[GGA-PBEsol] CoGaB2O6 in R-3, #148, Cd_Ga, 1 in 4: total spin magnetic moment of the cell = 1 μB, highest spin moment of any atom = 0.194 μB
[DFT-LDA] SrGa2B2O7 in R32, #155, Ge_B, 1 in 8: total spin magnetic moment of the cell = 1 μB, highest spin moment of any atom = 0.528 μB
[DD-RSH-CAM] ε-indium monoselenide, Sc_Se (site 2 of 2), 1 in 16 (remark: doubtful: the moment doesn't fit the electron count, so bands are partly filled on this k-mesh): total spin magnetic moment of the cell = 1.5 μB, highest spin moment of any atom = 0.622 μB
[r²SCAN] LaTlI, Sr_La in a sheet, 1 in 8 (remark: doubtful: the moment doesn't fit the electron count, so bands are partly filled on this k-mesh): total spin magnetic moment of the cell = 0.556 μB, highest spin moment of any atom = 0.032 μB